Calculated properties

- amorphous InGaZnO4 of low density (4.75 g/cm³), O atom (bonded to 2 In, 1 Ga and 1 Zn; 3.10 Å from the defect) at an O vacancy holding one H (charge +1; as H on metal; the missing O was bonded to 2 Ga and 1 Zn; nearest metals Zn at 2.0 Å, Ga at 2.5 Å, Ga at 3.3 Å, In at 3.6 Å and In at 3.7 Å): r²SCAN (remark: not checked against measurements; a learned potential made the glass; includes a lasting rearrangement of the glass; without the cell's charged background, about 0.2 eV higher per unit of positive charge; with the core hole its sign may differ) initial-state contribution to the O 1s binding energy shift from the average over O atoms in the defect-free film 0.52 eV, initial-state O 1s core-level binding energy shift relative to the same atom in the defect-free structure 0.12 eV
- gas-phase dissociative ionization e⁻ + Ta(NtBu)(NEt2)2 → Ta(NtBu)(NEt2) + NEt2⁺ (rearranged) + 2 e⁻: ωB97M-V//ωB97X-D3(BJ) (remark: not checked against measurements) thermochemical threshold at 0 K 9.06 eV
- 180° (010) wall between ferroelectric domains of Pca21 orthorhombic HfO₂, with the tetragonal pattern reversed and the polar layers shifted by half a cell, strained across the polar axis by +1.5% along a and 0% along b: GGA-PBEsol (remark: not checked against measurements) domain wall formation energy per unit area 328.4 mJ/m², energy barrier for collective wall migration by one step (O remains in its cation tetrahedron) 582.4 mJ/m², change in polarization across the wall, with oxygen staying in its cation tetrahedron 102.9 μC/cm2
- reaction SiH₃(CH=CH2)(g) + e⁻ → SiH₃(g) + C₂H₃⁻(g): B2GP-PLYP-D3(BJ)//ωB97X-D3(BJ) (remark: not checked against measurements) thermochemical threshold at 0 K 3.46 eV